Calculated properties

r²SCAN gives VW4Si10 (I4/mmm, #139) a permittivity at 633 nm (ε1) of 23 and a permittivity at 633 nm (ε2) of 8.9.

r²SCAN predicts that Pd6CuSn (P4/mmm, #123) has a states at the Fermi level per eV per atom of its element (Pd 4d) of 0.80, a states at the Fermi level per eV per atom of its element (Cu 3d) of 0.33, a states at the Fermi level per eV per atom of its element (Sn 5s) of 0.20 and a states at the Fermi level per eV per atom of its element (Sn 5p) of 0.24.